| compound | method | remark | activation barrier from the separately adsorbed reactants [eV] |
|---|---|---|---|
| the reaction Rh(CH2CHCHCH2)(Cp)* + O* → Rh(cyclo[CCHCHCHCH])(CH2CHCHCH2)* + OH* on Rh(211) | rev-vdW-DF2 | this method missed its lab check; DFT didn't follow the whole path | 1.64 |